At the r2SCAN+rVV10 level, 3-atom Mo cluster on the clean buckled-dimer Si(100)-p(2×2) surface (remark: this method missed its lab check; reactions weren't searched for, so a lower one may exist) shows an energy of the configuration with broken surface bonds relative to the lowest-energy intact one of -0.09 eV.
According to r2SCAN+rVV10, a cluster of 6 Pd atoms on Ru(0001) precovered with 0.25 ML of O at hcp sites in a (2×2) pattern (remark: the slab's magnetism may be an artefact; this method missed its lab check; reactions weren't searched for, so a lower one may exist) has an energy of the configuration with broken surface bonds relative to the lowest-energy intact one of -0.86 eV.
According to r2SCAN+rVV10, a cluster of 4 copper atoms on the (101) face of α-cristobalite SiO₂ bearing 4.9 silicon-hydrogen bonds per square nanometer (remark: this method missed its lab check; reactions weren't searched for, so a lower one may exist) has an energy of the configuration with broken surface bonds relative to the lowest-energy intact one of -0.50 eV.
At the r2SCAN+rVV10 level, a 5-atom W cluster on bare monoclinic HfO2(-111) (remark: this method missed its lab check; reactions weren't searched for, so a lower one may exist) shows an energy of the configuration with broken surface bonds relative to the lowest-energy intact one of -0.05 eV.
At the PBEsol level, Ta_5/c-TaN(100) (clean surface, distorted cubic substrate) (remark: a soft, vacancy-free slab, unlike the real crystal; the same calculation in r2SCAN+rVV10 missed its lab check; reactions weren't searched for, so a lower one may exist) shows an energy of the configuration with broken surface bonds relative to the lowest-energy intact one of -1.00 eV.
According to PBEsol, Pd_3 on clean tetragonal W₂N(001) (β-Mo₂N structure) (remark: the surface is metastable, as it has a lower form; the same calculation in r2SCAN+rVV10 missed its lab check; reactions weren't searched for, so a lower one may exist) has an energy of the configuration with broken surface bonds relative to the lowest-energy intact one of -0.47 eV.
At the r2SCAN+rVV10 level, a 5-atom Ir cluster on TiN(111), with a full layer of O in the places of the next N, and H on one O in three (remark: an idealized termination; this method missed its lab check; reactions weren't searched for, so a lower one may exist) shows an energy of the configuration with broken surface bonds relative to the lowest-energy intact one of -2.33 eV.